First-principles data

According to DD-RSH-CAM, Sn on S's site in zinc-blende ZnS in F-43m has an emission FWHM at room temperature for hole capture in charge state 0 of 0.39 eV.